First-principles data

compound	space group	method	result
hexagonal CaGa2N2	P63/mmc, no. 194	r²SCAN	magnetic moment 0.00 μB per atom
Mg2Zr5O12	P1	r²SCAN	volume 11.6 Å³ per atom